DFT results

Crystal	Space group	System	Functional	Remark	Substitution energy E_sub [eV]
PbRu2TiO6	R3	substitutional Bi impurity at the Pb site, sublattice concentration 1/4	MACE-MPA-0 (machine-learned potential)	-	0.02
kotulskite (PdTe)	P63/mmc	Zr substituting for Pd, 1 in 16	optB88-vdW	doubtful: it includes the strain energy of another functional's geometry	-0.87